DFT results

Q: What does r2SCAN + a Boltzmann size-effect model give for Pt2Mo-type VNi₂ (single-crystalline, (110) top surface, I ∥ [1-10], specularity parameter p = 0 at all surfaces) (remark: not checked against measurements; its bulk resistivity comes from a calculation that missed its lab check)?
A: The thin-film resistivity at 295 K (5 nm thick) is 18.9 μΩ cm, the thin-film resistivity at 295 K (10 nm thick) is 15.5 μΩ cm and the thin-film resistivity at 295 K (20 nm thick) is 13.8 μΩ cm.

Q: What does PBEsol + a Boltzmann size-effect model give for MoPt₂ (space group No. 71) ((111) single crystal, in-plane transport perpendicular to [1-10], fully diffuse surface scattering (p = 0)) (remark: not checked against measurements; its bulk resistivity comes from a calculation that missed its lab check; the lattice has imaginary phonons at 295 K in one or more functionals)?
A: The thin-film resistivity at 295 K (5 nm thick) is 40.8 μΩ cm, the thin-film resistivity at 295 K (10 nm thick) is 32.5 μΩ cm and the thin-film resistivity at 295 K (20 nm thick) is 28.1 μΩ cm.

Q: What does r2SCAN + a Boltzmann size-effect model give for C54 TiGe2 (space group Fddd) ((011) top surface, current in that plane and perpendicular to [100], single crystal with fully diffuse surfaces, with a the shortest axis and c the longest) (remark: not checked against measurements; its bulk resistivity comes from a calculation that missed its lab check)?
A: The thin-film resistivity at 295 K (5 nm thick) is 34.4 μΩ cm, the thin-film resistivity at 295 K (10 nm thick) is 24.6 μΩ cm and the thin-film resistivity at 295 K (20 nm thick) is 19.2 μΩ cm.

Task: estimate the PBEsol + a Boltzmann size-effect model result for Heusler MgNi₂Sn (monocrystalline, zero surface specularity, mean over crystallographic orientations) (remark: not checked against measurements; its bulk resistivity comes from a calculation that missed its lab check).
Answer: thin-film resistivity at 295 K (5 nm thick) 16.7 μΩ cm, thin-film resistivity at 295 K (10 nm thick) 12.7 μΩ cm, thin-film resistivity at 295 K (20 nm thick) 10.5 μΩ cm and thin-film resistivity at 295 K (50 nm thick) 9.01 μΩ cm

Task: estimate the RPBE + a Boltzmann size-effect model result for YCu2Si2 (space group I4/mmm) (averaged over orientations, single crystal with fully diffuse surfaces) (remark: not checked against measurements; its bulk resistivity comes from a calculation that missed its lab check).
Answer: thin-film resistivity at 295 K (5 nm thick) 25.7 μΩ cm, thin-film resistivity at 295 K (10 nm thick) 18.6 μΩ cm, thin-film resistivity at 295 K (20 nm thick) 14.6 μΩ cm and thin-film resistivity at 295 K (50 nm thick) 12.1 μΩ cm

Task: estimate the r2SCAN + a Boltzmann size-effect model result for beta1-Cu₃Al (space group No. 225) (single-crystalline, (001) top surface, I ∥ [110], specularity parameter p = 0 at all surfaces) (remark: not checked against measurements; its bulk resistivity comes from a calculation that missed its lab check; the phonons aren't converged; the lattice has imaginary phonons at 295 K in one or more functionals).
Answer: thin-film resistivity at 295 K (5 nm thick) 10.8 μΩ cm, thin-film resistivity at 295 K (10 nm thick) 7.73 μΩ cm and thin-film resistivity at 295 K (20 nm thick) 6.02 μΩ cm

Q: What does r2SCAN with spin–orbit coupling + a Boltzmann size-effect model give for Nb₂B₃ (space group No. 63) (monocrystalline, zero surface specularity, mean over crystallographic orientations) (remark: not checked against measurements; its bulk resistivity comes from a calculation that missed its lab check)?
A: The thin-film resistivity at 295 K (5 nm thick) is 23.7 μΩ cm, the thin-film resistivity at 295 K (10 nm thick) is 18.2 μΩ cm, the thin-film resistivity at 295 K (20 nm thick) is 15.3 μΩ cm and the thin-film resistivity at 295 K (50 nm thick) is 13.5 μΩ cm.

Task: estimate the r2SCAN + a Boltzmann size-effect model result for C49 TiSi2 (space group Cmcm) (averaged over orientations, single crystal with fully diffuse surfaces) (remark: not checked against measurements; its bulk resistivity comes from a calculation that missed its lab check).
Answer: thin-film resistivity at 295 K (5 nm thick) 47.8 μΩ cm, thin-film resistivity at 295 K (10 nm thick) 35.1 μΩ cm, thin-film resistivity at 295 K (20 nm thick) 28.1 μΩ cm and thin-film resistivity at 295 K (50 nm thick) 23.7 μΩ cm